[TPSS] cubic Mn6FeCu (Pm-3, no. 200), Hf(Mn) defect, 16.7% Hf substitution: DOS within ~0.4 eV of E_F = 1.173 states/eV per atom, spin polarization ratio near the Fermi energy = 0.88 %, net μ_spin per cell = 4.328 Bohr magnetons, maximum site-projected spin moment = 1.314 Bohr magnetons
[PBE+D3(BJ)] SnPtS2Se2 (P3m1) (remark: doubtful): lattice parameter c = 10.67 Å